Calculated properties

monoclinic Sr₃Ag₃Sn₈ (space group C2/m, No. 12), 119Sn Mössbauer spectrum by r2SCAN meta-GGA => mean IS (vs. CaSnO₃ or SnO₂) 2.40 mm/s
tetragonal TmZnSn₂ (space group P4/nmm, No. 129), 119Sn Mössbauer spectrum by r2SCAN meta-GGA => mean IS (vs. CaSnO₃ or SnO₂) 2.12 mm/s
tetragonal Sr₂Pd₄Sn₃Bi (space group P4̄m2, No. 115), 119Sn Mössbauer spectrum by r2SCAN meta-GGA => mean IS (vs. CaSnO₃ or SnO₂) 1.92 mm/s
CuSn2Sb3 (space group Cc), 119Sn Mössbauer spectrum by r2SCAN+rVV10 => mean IS (vs. CaSnO₃ or SnO₂) 2.10 mm/s
monoclinic Sr₂Ga₂Sn₃ (space group C2/m, No. 12), 119Sn Mössbauer spectrum by r2SCAN meta-GGA => mean IS (vs. CaSnO₃ or SnO₂) 2.32 mm/s
tetragonal Sr₂MgAg₄Sn₃ (space group P4̄m2, No. 115), 119Sn Mössbauer spectrum by r2SCAN meta-GGA => mean IS (vs. CaSnO₃ or SnO₂) 1.91 mm/s
hexagonal ScNbSnC (space group P6̄m2, No. 187), 119Sn Mössbauer spectrum by r2SCAN meta-GGA => mean IS (vs. CaSnO₃ or SnO₂) 2.06 mm/s
orthorhombic La₃Cu₄Sn₄ (space group Immm, No. 71), 119Sn Mössbauer spectrum by r2SCAN meta-GGA => mean IS (vs. CaSnO₃ or SnO₂) 1.79 mm/s
orthorhombic MgSn₂Te₃ (space group Fddd, No. 70), 119Sn Mössbauer spectrum by r2SCAN+rVV10 => mean IS (vs. CaSnO₃ or SnO₂) 3.60 mm/s
hexagonal Ba₂CuZnSn₂ (space group P6̄m2, No. 187), 119Sn Mössbauer spectrum by r2SCAN meta-GGA => mean IS (vs. CaSnO₃ or SnO₂) 1.88 mm/s
tetragonal Sr₂NiSn₈ (space group P4/mmm, No. 123), 119Sn Mössbauer spectrum by r2SCAN meta-GGA => mean IS (vs. CaSnO₃ or SnO₂) 2.51 mm/s
orthorhombic Ba₄InSn₃ (space group Pmm2, No. 25), 119Sn Mössbauer spectrum by r2SCAN meta-GGA => mean IS (vs. CaSnO₃ or SnO₂) 2.01 mm/s
tetragonal CaRhIrSn₂ (space group P4/nmm, No. 129), 119Sn Mössbauer spectrum by r2SCAN meta-GGA => mean IS (vs. CaSnO₃ or SnO₂) 1.60 mm/s
triclinic CaSn₂S₅ (space group P1̄, No. 2), 119Sn Mössbauer spectrum by r2SCAN+rVV10 => mean IS (vs. CaSnO₃ or SnO₂) 1.29 mm/s
orthorhombic Sr₂SnS₅ (space group P2₁2₁2, No. 18), 119Sn Mössbauer spectrum by r2SCAN meta-GGA => mean IS (vs. CaSnO₃ or SnO₂) 1.33 mm/s
monoclinic Sr₃In₂Sn₄ (space group C2/m, No. 12), 119Sn Mössbauer spectrum by r2SCAN meta-GGA => mean IS (vs. CaSnO₃ or SnO₂) 2.09 mm/s